Computed values

formula; symmetry; case; theory; remark; isotropic ²⁷Al hyperfine coupling a [MHz]; axial ²⁷Al hyperfine coupling b (A∥ = a + 2b) [MHz]
wurtzite AlN; #186; pair made of a Ge dopant on an Al site and a vacancy on the N sublattice, charge +1, spin 1/2, about Cs symmetry, nucleus: Al with 4 N at 1.88 to 1.90 Å, 6.17 Å from the atom with the most spin, mean of 2 alike; HSE06; the isotropic part lacks core polarization; 11.2; 1.31